Co6NiGe2Si2 (#156) by DFT (PBEsol) => net moment 0.22 μB per atom
MgMn2O4 (R3m) by r2SCAN meta-GGA (remark: not the ground state) => net moment 1.14 μB per atom [experiment: MgMn2O4 (phase not stated): saturation moment per atom = 0.029 μB (4.2 K, approximate)]
WCo4Rh4 (Cm), +1% biaxial strain in the (100) plane by DFT (PBEsol) => net moment 0.64 μB per atom
NiAgPd2Au2 (#156) by WC => net moment 0.07 μB per atom
Lu2IrCo (#123) by r2SCAN+SOC => net moment 0.14 μB per atom
Ba2RhZnSe6 (#225) by DFT (PBEsol) => net moment 0.18 μB per atom
RbLi2CrO4 (#121), spins antiparallel between neighbouring (110) planes by DFT (PBEsol) => net moment 0.00 μB per atom
YMn3Ga9 (#12) by DFT (PBEsol) => net moment 0.35 μB per atom
InCuFe2Se4 (#121) by r2SCAN meta-GGA => net moment 0.00 μB per atom
CoNi4Cu3 (P2/m) by HLE17 => net moment 0.38 μB per atom
BaMnP (#129) by DFT (PBEsol) => net moment 0.50 μB per atom
Cu7Fe (Fm-3m) by WC (remark: not the ground state) => net moment 0.31 μB per atom
Fe4Pt5Ni (#123), at p = 1.5 GPa by DFT (PBEsol) => net moment 1.36 μB per atom
MgV2ZrO6 (#146), spins antiparallel between neighbouring (0001) planes by r2SCAN meta-GGA (remark: doubtful: the run may have ended in a false, metastable or unconverged electronic or spin state) => net moment 0.01 μB per atom
PbPr2Sc2O7 (#139), at p = 2 GPa by r2SCAN meta-GGA => net moment 0.33 μB per atom
Co3Ni (#187), at p = 16 GPa by WC => net moment 1.32 μB per atom
V2Ti2O7 (#12) by DFT-LDA => net moment 0.36 μB per atom
UCoAl4 (#189) by r2SCAN meta-GGA (remark: doubtful) => net moment 0.37 μB per atom
Co7Au2 (#162), in the Pd7Au2 lattice by HSE06 hybrid DFT => net moment 1.70 μB per atom
Fe2Co2Pd3 (#160), under biaxial strain of +0.8% in the (0001) plane by DFT (PBEsol) => net moment 1.42 μB per atom
Fe5CoPd3Pt (Pmm2) by DFT (PBEsol) => net moment 1.71 μB per atom
TaV2MoO6 (#146), under biaxial strain of -1.6% in the (0001) plane by r2SCAN meta-GGA (remark: doubtful: the cells may differ in a second way, such as a distortion that only some of them made, so their differences needn't come from the stated change) => net moment 0.30 μB per atom
Am2O2BrCl (#99), under biaxial strain of +3% in the (100) plane by r2SCAN meta-GGA => net moment 2.00 μB per atom
Ca3Cr2O7 (#139) by PBEsol+SOC (remark: not the ground state) => net moment 0.33 μB per atom